DFT results

| compound | case | method | remark | result |
|---|---|---|---|---|
| α-cristobalite SiO2(101) with 4.9 single silanols per nm² | reaction O-ZrCl3* + H2O → O-ZrCl2(OH)* + HCl (co-reactant's ligand exchange; following O-H* + ZrCl4 → O-ZrCl3* + HCl; the grafted Zr is bonded to one O and one OH of the surface), 1.63 nm² cell | r2SCAN+rVV10 | - | q$_{B}$(reacting Zr, TS) 2.58 e; q$_{B}$(reacting Cl, TS) -0.35 e; q$_{B}$(reacting O, TS) -1.27 e; q$_{B}$(reacting H, TS) 0.36 e |
| monoclinic ZrO$_{2}$($\bar{1}$11), hydroxylated (4.5 bridging OH per nm²) | reaction MoCl5 → MoCl4* + Cl*, 1.33 nm² periodic slab model | r2SCAN+rVV10 | an unconfirmed saddle; other bonds change too; the saddle may be that of another motion | QTAIM charge of the reacting Zr atom at the transition state 2.66 e; QTAIM charge of the reacting O atom at the transition state -0.95 e; QTAIM charge of the reacting Mo atom at the transition state 2.23 e; QTAIM charge of the reacting Cl atom at the transition state -0.73 e |